Calculated properties

1. silicon-I, C_{Si} defect, charge 0, Td symmetry, local vibrational mode: the only one, 3-fold degenerate: RPBE at r²SCAN's lattice harmonic frequency calculated in the 64-atom host supercell with one k-point 587 1/cm